orthorhombic Pd₃Ta (Pmmn, no. 59), (100) surface, 6.8 Å slab by r²SCAN+SOC => density of electronic states g(E) within roughly 0.2 eV on either side of the Fermi level 0.438 states/eV per atom
Co, (0001)-oriented film, thickness of about 10 Å, with substitution of the outermost Co by Rh by HSE06 => density of electronic states g(E) within roughly 0.2 eV on either side of the Fermi level 0.425 states/eV per atom, degree of spin polarisation around E_F -39.80 %, largest on-site spin moment 2.025 Bohr magnetons